Computed values

With DFT (r2SCAN), we obtain for ZnSO4 [Pnma] a D_calc of 3.91 g/cm3, a formation energy with respect to competing phases of -50 meV atom⁻¹ and a cohesive energy (E_coh) of 4.20 eV per atom. When it is measured, the density is 3.8 g/cm³ and the cohesive energy is 2389 kJ/mol (atomisation enthalpy at 298 K).
Calculations on YMnFeO5 [Pbam, No. 55] with r²SCAN+U yield a D_calc of 5.25 g/cm3 and a formation energy with respect to competing phases of -16 meV atom⁻¹.